According to r2SCAN+rVV10, Pb₂HgSr₄ in R-3m, No. 166 (remark: doubtful: the gap is so narrow that the bands may be inverted) has a harmonic average of the effective mass of holes over crystal directions of 0.172 m0.

According to SevenNet-0 (machine-learned potential), MgBaO₂ in Pnma, No. 62 has a G_VRH of 41.63 GPa, a Young's modulus E in the Hill approximation of 105.9 GPa, a Hill-averaged Poisson ratio of 0.271, a polycrystalline longitudinal elastic wave velocity vl of 5.197 km s⁻¹, a vt (polycrystal) of 2.911 km s⁻¹ and a θD from the mean sound velocity of 380.0 K.

According to TM, RhCa₂ (1 0 0) in I4/mcm, No. 140 (thickness t = 10.4 Å) (remark: doubtful: it includes the strain energy of another functional's geometry) has a surface energy γ of 0.7 J/m².

According to r2SCAN+SOC, a Mo dopant on a vanadium site in W₂VGeSi₅ in I4mm, No. 107 (1 out of 4) has a near-Fermi-level density of states (DOS, window half-width ≈ 0.4 eV) of 0.231 states/eV per atom.

According to vdW-DF-C09, Rh₄FeSi₂ (10-11) in R-3m, No. 166 (thickness t = 3.5 Å) has a near-Fermi-level density of states (DOS, window half-width ≈ 0.2 eV) of 0.766 states/eV per atom and a largest on-site spin moment of 3.086 Bohr magnetons.

According to r²SCAN, a Na dopant on a Mg site in Mg₃N₂ (trimagnesium dinitride) in Ia-3, No. 206 (1 out of 24) has a unit-cell edge length a of 9.969 angstrom, a ⟨dNN⟩ (dopant site, 4-fold coordination) of 2.318 angstrom and a relative change in mean atomic volume of 1.134 %.

At the GGA-PBEsol level, the (100) surface of BeHgZnS3 in Imm2 (7.4 Å film) shows a surface energy γ of 0.4 J/m².

According to PBE0, RuCa₃NaO₆ in R-3c, No. 167 (remark: not the ground state) has a theoretical max. energy gap near EF of 3.220 eV, a theoretical E_LUMO − E_HOMO of 3.220 eV and a largest on-site spin moment of 1.841 Bohr magnetons.

At the GGA-PBEsol level, VCoNi in Imm2 shows a near-Fermi-level density of states (DOS, window half-width ≈ 0.4 eV) of 1.357 states/eV per atom.

At the rVV10 level, Sb₂STe₂ in Pm, No. 6 shows a theoretical minimum direct band gap of 0.239 eV.

At the HISS level, Ti₄CO (1 1 0) in I4₁md, No. 109 (thickness t = 7.4 Å) shows a near-Fermi-level density of states (DOS, window half-width ≈ 0.2 eV) of 0.508 states/eV per atom.

At the HSE level, a film with its surfaces parallel to the (110) planes of IrMoTaTi (thickness ≈ 9 Å, Rh substituted for the outermost Ir) shows a near-Fermi-level density of states (DOS, window half-width ≈ 0.2 eV) of 0.480 states/eV per atom.

According to PET-OMAD-S (machine-learned potential), a neutral Hf vacancy (next to 2 C and 4 N) in Hf3TaC2N2 in Cmmm (32-atom cell, from the pure elements) has a defect formation enthalpy ΔHf of 3.7 eV.

At the GGA-PBEsol level, a W dopant on a vanadium site in GaRuV in I4mm, No. 107 (1 out of 9) shows a near-Fermi-level density of states (DOS, window half-width ≈ 0.4 eV) of 0.613 states/eV per atom.

At the GGA-PBEsol level, Rh3Co2Al5 in P2/m shows a near-Fermi-level density of states (DOS, window half-width ≈ 0.4 eV) of 0.393 states/eV per atom.

At the HSE level, Al substituting for Zn in Sc2Rh4ZnSn in R-3m (1 in 4) (remark: doubtful: it includes the strain energy of another functional's geometry) shows a ΔE_sub of -1.0 eV.

According to HSE, thortveitite-type scandium digermanate (1 1 0) (thickness t = 5.1 Å) has a theoretical energy band gap of 5.6 eV.

At the GGA-PBEsol level, PtGdSi in I4₁md, No. 109 shows an enthalpy of formation of -1.2 eV/atom.

According to r2SCAN+SOC, Zr₃YN₄ in Cmmm, No. 65 has a near-Fermi-level density of states (DOS, window half-width ≈ 0.4 eV) of 0.278 states/eV per atom.

At the BEEF-vdW level, a La dopant on a Ba site in Pt₃Ba in R-3m, No. 166 (1 out of 8) (remark: doubtful: it includes the strain energy of another functional's geometry) shows a ΔE_sub of -0.4 eV.

At the r²SCAN level, the (100) surface of WCo3 in I4/mmm (7.1 Å film) (remark: doubtful) shows an electron work function of 4.5 eV.

According to GGA-PBEsol, Cu₂GeSe₂Te (1 0 0) in Imm2, No. 44 (thickness t = 4.0 Å) has an ionization potential (IP) of 4.7 eV.

According to HSE, HgC₄N₂H₄Br₂ (1 0 0) in C2/m, No. 12 (thickness t = 11.9 Å) (remark: doubtful: this method may have relaxed the cell to another structure than the given one) has a surface energy γ of 0.0 J/m².

According to vdW-DF2, a Sn dopant on an In site in InZnLa in P6₃mc, No. 186 (1 out of 8) has a near-Fermi-level density of states (DOS, window half-width ≈ 0.4 eV) of 0.462 states/eV per atom.

At the HSE level, neutral antisite Pb on the Te sublattice (next to 3 K, 1 Pb and 2 Zr) in ZrPbK₂Te₄ in P2/m, No. 10 (relative to the pure elements, supercell of 32 atoms) (remark: doubtful: it includes the strain energy of another functional's geometry) shows a defect formation enthalpy ΔHf of 2.9 eV.

According to r²SCAN, neutral H in an interstitial position in AlHf₄C₃ in P6₃/mmc, No. 194 (relative to the pure elements, supercell of 48 atoms) has a defect formation enthalpy ΔHf of -0.4 eV.

At the vdW-DF-cx level, Ge₂SnCl₈ in C2/m, No. 12 shows a volume per atom of 26 Å3/atom.

At the AM05 level, Sc3AsSeS in Imm2 shows a near-Fermi-level density of states (DOS, window half-width ≈ 0.4 eV) of 0.471 states/eV per atom.

According to HISS, W₂Nb₅ (1 0 0) in I4/mmm, No. 139 (thickness t = 8.0 Å) has a near-Fermi-level density of states (DOS, window half-width ≈ 0.2 eV) of 0.657 states/eV per atom.

According to GGA-PBEsol, RuLaSbO₆ (11-20) in P312, No. 149 (thickness t = 10.5 Å) has a net spin moment of 0.1 μB/atom.

According to r2SCAN+rVV10, Tl₅ScS₄ in C2/m, No. 12 has a harmonic average of the effective mass of holes over crystal directions of 0.461 m0.

According to MACE-MPA-0 (machine-learned potential), TlSrO₂Br in P2₁/m, No. 11 has a bulk modulus of 32 GPa.